formula; space group; case; theory; remark; result
Pca2₁ HfO2 with 18.8% Fe on cation sites, compensated by vacancies on 4.69% of O sites; -; stress-free, one quasi-random Hf26Fe6O61 cell, uniform polarization reversal with the polar and spacer layers swapping roles; LDA; "not checked against measurements; an electronic state is unsure"; "energy barrier for polarization reversal 22.6 meV per formula unit; energy of the switched state referenced to the as-built state, dopants staying on the same sites 11.4 meV per formula unit; Ps along c (ΔP/2) 43.4 μC/cm2"
the gas-phase dissociative ionization e⁻ + ZnH(SMe) → ZnH⁺ + SMe + 2 e⁻; -; -; r2SCAN-D4//ωB97X-D3(BJ); not checked against measurements; 0 K thermochemical limit for the reaction 11.37 eV
Pb-doped antipolar orthorhombic Pbca HfO2 with 9.38% Pb on the cation sites and 4.69% charge-compensating O vacancies on the O sites; -; stress-free, one quasi-random Hf29Pb3O61 cell; HSE06 on r2SCAN+rVV10 geometries; not checked against measurements; calculated bandgap (counting any defect levels) 3.83 eV
monoclinic ZrO2(-111) hydroxylated to 4.5 bridged OH groups/nm²; -; "surface Zr atom (bonded to 8 O; 1.6 Å below the adsorbate-free surface's top heavy atom) beside reacted acetylacetone (enol) (split into C5H7O2 (on Zr) and H (on O)), coverage 0.75 per nm²"; PBEsol ΔSCF on r2SCAN+rVV10 geometries; "its lab check passed, but had no case like this; other products may be lower; less sure for a transition metal in a compound"; EB(Zr 3d5/2) − EB(substrate Zr 3d5/2) 0.30 eV
CH3C(C)CC(CH)CH3* → CH3C(C)CH* + CH3CC* on Ru(10-11); -; -; optB88-vdW//rev-vdW-DF2; not checked against measurements; reaction energy with each species adsorbed separately -0.41 eV
gas-phase reaction HfCl2(NMe2)2 → HfCl2(NMe2) + NMe2; -; -; a collision-limit estimate on ωB97M(2)//PBE0-D3(BJ); not checked against measurements; "upper-bound log10 k(p→∞) at 200 °C, with k in s⁻¹ -25.3; upper-bound log10 k(p→∞) at 300 °C, with k in s⁻¹ -17.5; upper-bound log10 k(p→∞) at 400 °C, with k in s⁻¹ -12.1"
β-silicon nitride; -; Ta substituting for Si (Ta_Si), charge 0, spin 1/2, about Cs symmetry, nucleus: Si with 4 N at 1.73 to 1.74 Å, 4.59 Å from the atom with the most spin; PBEsol on HSE06 geometries; the isotropic part lacks core polarization; "²⁹Si Fermi contact term -29.1 MHz; ²⁹Si dipolar hyperfine coupling T (A∥ = a_iso + 2T) -1.65 MHz"
O vacancy near the monoclinic-HfO2(001)/amorphous-SiO2 interface; -; 0.7 Å into the monoclinic HfO2 from interface 1, total charge +1, reaction: H in the O vacancy → the vacancy + H on a nearby anion; HISS; "one path at one site in one model; the end is hardly a minimum; not checked against measurements"; "activation energy for the reverse reaction, Ea,r 0.03 eV; reaction energy 3.60 eV"
4H-SiC; P63mc; Ru migration by the interstitial mechanism, path: the lowest for long-range travel within one plane, charge +2; HSE; "a rival form or path lies close; not checked against measurements"; "activation volume for migration (positive when the barrier increases with pressure) 5.8 Å^3; rate of change of the diffusion barrier with equibiaxial tensile strain in the (001) plane -83 meV/%; (∂Em/∂ε)_min over orientations, uniaxial stress along [100], tension positive -60 meV/%; largest (most positive) strain coefficient of the migration energy among orientations, under uniaxial tension along [100] 9 meV/%"
the reaction CH2CO* → CHCO* + H* on Co(0001); -; -; harmonic transition-state theory on rev-vdW-DF2; this method missed its lab check on barriers; "log10 of the forward rate constant in s⁻¹ at 200 °C 11.0; log10 of the forward rate constant in s⁻¹ at 300 °C 11.4; log10 of the forward rate constant in s⁻¹ at 400 °C 11.6; log10 of the reverse rate constant in s⁻¹ at 300 °C, per site at unit coverages 5.9; log10 of the reactive sticking coefficient at 300 °C 0.0"
clean tungsten (110) versus OH-terminated amorphous SiO2 (4.1 OH/nm²); -; "initial uptake of HfCl4 after the inhibitor acetylacetone (enol) (100 Pa; a layer with a one-molecule gap in each cell wherever it stays), precursor at 10 Pa"; transition-state theory on r2SCAN+rVV10 (no better than guessing on published processes); "this method missed its lab check on sticking probabilities; first steps on ideal surfaces, not a film's selectivity; one patch of a glass that a learned potential made; the slab has a lower form; this approach missed its lab check on selectivity; uptake on W(110) may be too high"; "log10 of the relative uptake rate on W(110) versus SiO2 at 150 °C 0.0; log10 of the relative uptake rate on W(110) versus SiO2 at 250 °C 0.0; log10 of the relative uptake rate on W(110) versus SiO2 at 350 °C 0.0"
aqueous conversion of [Fe(NH3)2(OH)(H2O)2]⁺ (trigonal bipyramidal, quintet) to [Fe(NH3)2(OH)(H2O)]⁺ (tetrahedral, quintet); -; balanced by liquid water; r2SCAN-D4/SMD//B3LYP-D4 with no outer waters; not checked against measurements; standard Gibbs energy change at 25 °C 6.3 kJ mol⁻¹
conversion of adsorbed IrCl(CO)3 and adsorbed AlCl3 into adsorbed Ir(CO)3 and adsorbed AlCl4 on Al/Ir-terminated IrAl(110); -; -; RPBE//rev-vdW-DF2; this method puts whole depositions too far uphill; reaction energy with each species adsorbed separately -0.30 eV
cerium-doped Hf0.5Zr0.5O2 in the polar Pca2_1 phase, Ce on 12.5% of cation sites; -; (001) film at 0% biaxial strain, one quasi-random Hf14Zr14Ce4O64 cell; r2SCAN+rVV10; -; "ρ 8.063 g/cm³; effective polar phonon frequency 291 1/cm"
rock-salt MgO with 2 Be for Mg in 16 formula units; -; one quasi-random cell, (111) film at -1% biaxial strain, space group P1, pseudocubic axes a ≤ b ≤ c; LDA; "not checked against measurements; includes local shifts around the defects"; "avg. Mg polar shift ∥ a 0.024 Å; mean polar off-centring of magnesium along the b axis 0.024 Å; average polar shift of Mg in the c direction 0.008 Å; ionic polarisation using formal charges 17.7 μC/cm2"
Pt adatom on free-standing 1H-MoS2 monolayer with a θ = 21.8° 5-7 tilt GB featuring S-S bonds; -; -; RPBE on r2SCAN+rVV10 geometries; the same calculation in r2SCAN+rVV10 missed its lab check; "maximum binding energy over all sites, relative to the free atom (positive = bound) 4.49 eV; saddle-point energy for permeation relative to the free atom -2.97 eV; relative energy of the deepest site (zero: adatom on pristine sheet) -2.35 eV; energy difference between the penetration transition state and an adatom on the pristine sheet, positive if the transition state is higher -0.83 eV"
conversion of HCl and Si(OH)4 to H2O and SiCl(OH)3 in an aqueous medium; -; undissociated molecules at 1 mol/L in pure water, no explicit solvent; PBE0-D3(BJ)/SMD//B3LYP-D4; checked against only a few measurements; free energy of reaction ΔGr (T = 25 °C) 4.7 kJ mol⁻¹
wurtzite cadmium sulphide; -; Ta substituting for Cd (Ta_Cd); DD-RSH-CAM; -; "zero-phonon line for electron capture in charge state +3 1.58 eV; lattice reorganization energy λ (e⁻ capture, initial q = +3) 0.38 eV; average phonon energy ⟨ħω⟩ for electron trapping at a defect of charge +3 38 meV; lower bound on the Huang–Rhys factor S for electron capture in charge state +3 10.0; classical barrier for electron capture by multiphonon emission at a center of charge +3 0.93 eV; Eem (radiative e⁻ capture, initial charge +3) 1.19 eV"
NO adsorbed on Si-terminated PtSi(011) (axes b < a < c); -; -; r2SCAN+rVV10//rev-vdW-DF2; the same calculation in rev-vdW-DF2 missed its lab check; "adsorption energy ΔE_ads (exothermic negative) -1.50 eV; E_form (ref. NH3(g), H2O(g), H2(g)) 2.96 eV"
TS1 (Y(OH)F(H2O)-OY(OH)2(H2O) + HCl, Y–O cleavage, Y2O3 cluster model, aq.); -; "3 further explicit waters, etchant at 1 mol/L, its parts already together, a path on which the metal first binds the new group; at this point: Y-Cl forms"; B3LYP-D4/C-PCM; -; "interatomic distance r(Y-O) for the bond to the departing group 2.235 Å; magnitude of the imaginary wavenumber 74 1/cm; interatomic distance r(Y-Cl) for the developing bond 3.674 Å; ∠(incoming group···central atom–leaving group) 63 deg"
aqueous cleavage of the Hf-N bond of Hf(NH2)3-NHHf(NH2)3 (a cluster model of a nitrogen-rich nitride of Hf) by HF; -; 3 further explicit waters, etchant at 1 mol/L, a path on which the metal first binds the new group; ωB97M-V/SMD//B3LYP-D4; "this method missed its lab check; includes the metal's uptake of water; the metal may hold too few waters; forms with a further bridge, which can be much lower, were left out"; "ΔG of the reactant complex vs. separated reactants (25 °C) -368.0 kJ mol⁻¹; free energy of the Hf–F bond-forming transition state TS1 relative to the isolated reactants at 25 °C -363.1 kJ mol⁻¹; ΔG of the intermediate vs. separated reactants (bond intact, new ligand other than H2O on the metal, 25 °C) -442.9 kJ mol⁻¹; free energy of the second transition state (Hf–N bond breaking) relative to the isolated reactants at 25 °C -395.0 kJ mol⁻¹; ΔGPC relative to isolated reactants (T = 25 °C) -400.8 kJ mol⁻¹"
lone Ag atom on a substrate-free pristine 1T-HfS2 single layer; -; where it lands, in a periodic sheet of 48 atoms; r2SCAN+rVV10; the spin state depends on the k-mesh; "energy of the highest occupied state referenced to the atom-side vacuum level -4.69 eV; absolute LUMO level on the vacuum scale, atom side -4.62 eV"
post-reaction complex for the gas-phase ligand metathesis Ta(CH3)3Cl2 + Al(CH3)3 → Ta(CH3)4Cl + Al(CH3)2Cl; -; singlet; PW6B95-D3(BJ)//ωB97X-D3(BJ); not checked against measurements; relative enthalpy at 298 K (vs. separated reactants) -65.7 kJ mol⁻¹
rhombohedral PZT 50/50; No. 160; Cr substituting for Zr (Cr_Zr); r2SCAN with HSE06 band edges; "a charge may not be stable; such peaks were too low in GaN; this method missed its lab check on levels"; Eem (radiative e⁻ capture, initial charge 0) 1.43 eV